* La₃Y₂ (R-3m): r²SCAN+SOC energy of formation 0.02 eV per atom
* SrPd₄Ag (F-43m): MACE-MPA-0 (machine-learned potential) energy of formation -0.33 eV per atom